DFT results

- C28H40O2 (space group P-1): r²SCAN+rVV10 mean Bader basin volume (C) 9.3 Å³, mean Bader basin volume (H) 6.7 Å³, mean Bader basin volume (O) 15.8 Å³
- elpasolite Cs2NaBiF6: DFT (r2SCAN) mean Bader basin volume (Cs) 33.6 Å³, mean Bader basin volume (Na) 8.1 Å³, mean Bader basin volume (Bi) 16.8 Å³, mean Bader basin volume (F) 16.6 Å³
- NiAlP (space group F-43m, no. 216): DFT (r2SCAN) mean Bader basin volume (Ni) 15.4 Å³, mean Bader basin volume (Al) 5.2 Å³, mean Bader basin volume (P) 19.4 Å³
- (O2)FeF6 (space group P-1, no. 2): r²SCAN+rVV10 mean Bader basin volume (Fe) 5.6 Å³, mean Bader basin volume (O) 10.2 Å³, mean Bader basin volume (F) 13.4 Å³
- Gd4NS3Cl3 (space group P6_3mc, no. 186): DFT (r2SCAN) mean Bader basin volume (Gd) 16.4 Å³, mean Bader basin volume (N) 13.9 Å³, mean Bader basin volume (S) 26.2 Å³, mean Bader basin volume (Cl) 28.0 Å³
- C20H28N6O6S2 (space group P-1): r²SCAN+rVV10 mean Bader basin volume (C) 10.1 Å³, mean Bader basin volume (H) 5.1 Å³, mean Bader basin volume (O) 16.8 Å³, mean Bader basin volume (N) 17.3 Å³, mean Bader basin volume (S) 5.1 Å³
- Y2TiPt4Ga3 (space group P-4m2, no. 115): DFT (r2SCAN) mean Bader basin volume (Y) 15.5 Å³, mean Bader basin volume (Ti) 10.7 Å³, mean Bader basin volume (Pt) 24.7 Å³, mean Bader basin volume (Ga) 14.4 Å³
- AgHg(SO4)2 (space group C2/m, no. 12): DFT (r2SCAN) mean Bader basin volume (Ag) 15.6 Å³, mean Bader basin volume (Hg) 18.1 Å³, mean Bader basin volume (S) 3.7 Å³, mean Bader basin volume (O) 14.6 Å³